interstitial H near the interface of amorphous Al2O3 on SnO(001), depth 0.0 Å in SnO from interface 1, O-bonded (1) at charge +1, Sn-bonded (1) at charge -1 / HISS (remark: one site in one model; one charge is only metastable; includes a wider rearrangement of the stack; the H stays a proton, with its electrons on the stack's own atoms; its depth differs with its charge; the same calculation in HSE06 missed its lab check) / thermodynamic charge-state transition energy (+1/0) from the valence band top of SnO: 2.58 eV